Simulation summary

ordered In₀.₅Ga₀.₅P₀.₂₅As₀.₇₅ (space group R3m) was studied in LDA, where its formation energy from the elements equals -0.25 eV per atom.
Within PBE, LaScAl₂O₆ (lanthanum scandium aluminum oxide) (space group P4/mmm) is found to have a formation energy from the elements of -3.07 eV per atom.
Within rSCAN, delta-niobium nitride (remark: doubtful: it includes the strain energy of another functional's geometry) is found to have a formation energy from the elements of -1.15 eV per atom. In the lab, NbN (phase not stated) shows a formation enthalpy of -237.42 kJ/mol (298 K).
Ge7 Si4 Sn1 (space group Cm) was studied in LDA, where its formation energy from the elements equals 0.06 eV per atom.
Within r2SCAN, Pb3Sn3STe5 (space group Pmmm) is found to have a formation energy from the elements of -0.37 eV per atom.
Within PBEsol, Ag₃Cu₃Ga₂ intermetallic (space group P6̄m2) is found to have a formation energy from the elements of -0.02 eV per atom.
BN (boron nitride) (space group P6̄m2) (initial space group P6̄m2) was studied in LDA, where its formation energy from the elements equals -1.53 eV per atom. As measured, BN (h-BN (graphite-like hexagonal)) has a formation enthalpy of -250.6 kJ/mol, or -1.299 eV/atom (298 K, fluorine combustion calorimetry).
CdZnS2 (space group P3m1) was studied in PBEsol, where its formation energy from the elements equals -0.69 eV per atom.
Within LDA, ZnSe (zinc selenide) (space group P6₃/mmc) is found to have a formation energy from the elements of -0.39 eV per atom. Experiment gives ZnSe (F-43m) a formation enthalpy of -163 kJ/mol (298 K).
TmVB2 (space group P63/mmc) was studied in PBE, where its formation energy from the elements equals -0.31 eV per atom.
FePt₂Ni intermetallic (space group P6̄m2) was studied in PBE (remark: doubtful: it includes the strain energy of another functional's geometry), where its formation energy from the elements equals -0.09 eV per atom.
NbInS₂ (niobium indium sulfide) (space group P6̄m2) was studied in MACE-MPA-0 (machine-learned potential), where its formation energy from the elements equals -0.89 eV per atom.